Computed values

Within optB88-vdW//rev-vdW-DF2, the reaction Co(iPr-amd)* + O* → Co(CH3CH(CH2)NC(CH3)NCH(CH3)CH3)* + OH* on Co(0001) (iPr-amd: N,N'-diisopropylacetamidinate) (remark: this method puts whole depositions too far uphill) is found to have a reaction energy E_rxn, non-interacting separate adsorbates of 0.33 eV. W on B's site in BN in F-43m (charge +1, 2 unpaired electrons) was studied in PBEsol (partly with r2SCAN force constants) + T-matrix (remark: not checked against measurements; the defect's scattering is probably a little low; a weak resonance can come from the cell's size; leaves out scattering by the defect's spin or reorientation; from a small supercell, whose images affect the defect strongly), where its resonant frequency of phonon–defect scattering equals 3.2 THz. the gas-phase dissociation Ta(NEt)Cl3⁻ → Ta(NEt)Cl2 + Cl⁻ was studied in ωB97M-V//ωB97X-D3(BJ) (remark: not checked against measurements), where its dissociation energy D_0 equals 2.52 eV. The ISF lying in the (111) plane of C in Fd-3m was studied in r2SCAN meta-GGA, where its excess volume per unit fault area, ΔV/A equals 0.058 angstrom. The N_{O}–Sn_{Si} center in α-quartz SiO2 (charge 0, spin 1/2, about C1 symmetry, nucleus: N with 1 Si at 1.71 Å and 1 Sn at 1.99 Å, part of the defect and with the most spin) was studied in PBEsol on HSE06 geometries, where its ¹⁴N Fermi contact hyperfine constant equals 16.2 MHz, its nitrogen-14 anisotropic hyperfine parameter (A∥ − a)/2 equals 37.9 MHz, its quadrupolar coupling constant C_Q for nitrogen-14 equals 4.57 MHz and its spin-up minus spin-down electron count in the atom's Voronoi cell equals 0.861 electrons. Within r2SCAN with HSE06 band edges, Ru on Ti's site in Pb2ZrTiO6 in R3m (in the growth that favours it most, with chemical potentials relative to the elements of 0 eV for Ru and -6.58 eV for Ti) (remark: not checked against measurements) is found to have a formation energy E_f of the defect with charge +4 for a Fermi level at the top of the valence band of -2.57 eV, a formation energy E_f of the defect with charge +3 for a Fermi level at the top of the valence band of -2.24 eV, a formation energy E_f of the defect with charge +2 for a Fermi level at the top of the valence band of -1.82 eV, a formation energy E_f of the defect with charge +1 for a Fermi level at the top of the valence band of -1.39 eV, a formation energy E_f of the defect with charge 0 for a Fermi level at the top of the valence band of 0.46 eV and a formation energy E_f of the defect with charge -1 for a Fermi level at the top of the valence band of 2.74 eV. Within RPBE//r2SCAN+rVV10, the ligand transfer F* + SiCl2(CH3)2 → Cl* + SiFCl(CH3)2, which hands Cl to a top Ti atom (originally bonded to 4 O and 2 F) on fluorinated anatase TiO2(101) with an F coverage of 10.3 nm⁻² (1.16 nm² cell) (remark: not checked against measurements; includes a rearrangement after desorption) is found to have an E_des of the gaseous product of -1.50 eV. InP in F-43m (under a constant hydrostatic pressure of 4 GPa, in tension along [100], other stresses relaxed, stress and strain counted from the hydrostatic state) was studied in r2SCAN meta-GGA, where its length of the most stretched In–P bond at 0% tensile strain equals 2.513 angstrom, its length of the most stretched In–P bond at 1% tensile strain equals 2.515 angstrom, its length of the most stretched In–P bond at 2.5% tensile strain equals 2.519 angstrom, its length of the most stretched In–P bond at 5% tensile strain equals 2.526 angstrom, its length of the most stretched In–P bond at 7.5% tensile strain equals 2.534 angstrom and its length of the most stretched In–P bond at 10% tensile strain equals 2.544 angstrom. Within rev-vdW-DF2, NH/NiAl(100) adlayer system with Al termination (1.0 nm² cell) (remark: not checked against measurements; the surface itself rearranges; lies above a mixture of thinner and denser layers in rev-vdW-DF2) is found to have an average formation energy per adsorbate at a coverage of 4.0 nm⁻², relative to gas-phase NH3 and H2 of -1.27 eV. the gas-phase dissociative ionization e⁻ + SnCl2(OH) → SnCl(OH) + Cl⁺ + 2 e⁻ was studied in r2SCAN-D4//ωB97X-D3(BJ) (remark: not checked against measurements), where its thermochemical onset at 0 K equals 14.99 eV. the asymmetric 43.2° grain boundary (5 -8 4)/(-10 -2 1) (Σ35) in bcc W was studied in r2SCAN meta-GGA, where its largest void radius, taken to atomic centers with no atomic radius subtracted equals 2.21 angstrom. the SiClCH3* fragmentation step giving CH3* + SiCl* on a CoSi(100) slab with an Co/Si mixed termination was studied in RPBE//rev-vdW-DF2, where its barrier height from the adsorbed reactant to the transition state equals 1.02 eV. monoclinic (P21/c) HfO2 with Ce on 6.25% of the cation sites, with the dopants filling adjacent cation planes in turn, normal to the polar phase's c axis (stress-free, Hf30Ce2O64 cell) was studied in HSE06 hybrid DFT (remark: not checked against measurements), where its smallest pseudocubic lattice constant equals 5.155 angstrom, its intermediate pseudocubic lattice constant equals 5.192 angstrom and its largest pseudocubic lattice parameter equals 5.333 angstrom. An O atom (neighbours Ga at 1.90 Å (which has 4 O), Zn at 1.99 Å (4 O), In at 2.13 Å (6 O), In at 2.20 Å (6 O)) in amorphous In-Ga-Zn oxide (In:Ga:Zn = 1:2:1) (defect-free, quenched sample 4) was studied in r2SCAN ΔSCF (remark: not checked against measurements; a learned potential made the glass), where its O 1s XPS binding energy shift vs. the mean over O atoms in the defect-free film equals 0.52 eV. Within transition-state theory on rev-vdW-DF2//r2SCAN+rVV10, the reaction RuCp2 → C10H9Ru* + H* (by C-H scission; RuCp2 = bis(cyclopentadienyl)ruthenium) at a full inhibitor layer of bis(dimethylamino)dimethylsilane (bound by SiMe2(NMe2)2 → SiC6H17N2* + ½ H2; 1.9 per nm²) on clean (0001) surface of ruthenium (1.57 nm² cell, gas at 10 Pa) (remark: not checked against measurements; an unconfirmed saddle; the inhibitors move aside, over an unknown barrier; with estimated vibrations) is found to have an Arrhenius activation energy for reaction from the adsorbed state (250 °C) of 1.26 eV, a log k (base 10, k in s⁻¹) for the surface reaction from the adsorbed state at 250 °C of -0.1, a log10 of the reverse rate constant in s⁻¹ at 250 °C of 7.6 and a log10 of the reactive sticking coefficient at 250 °C of -11.1. An In atom (with a share of the trapped electrons; neighbours O at 2.11, 2.20, 2.21 and 2.22 Å; nearest metal In at 3.11 Å; 1.69 Å from the defect) at an O vacancy (charge 0; the missing O was bonded to 3 In; nearest metals In at 1.7 Å, In at 2.0 Å, In at 2.6 Å, In at 3.8 Å and In at 3.8 Å) in a-In2O3 was studied in HSE06 on r2SCAN geometries (remark: such values missed their lab check, which had only other elements; a learned potential made the glass; it may ionize in a larger cell; the sign means little, as η is near 1), where its ¹¹⁵In quadrupolar coupling constant C_Q equals -156 MHz and its EFG asymmetry parameter η equals 0.90.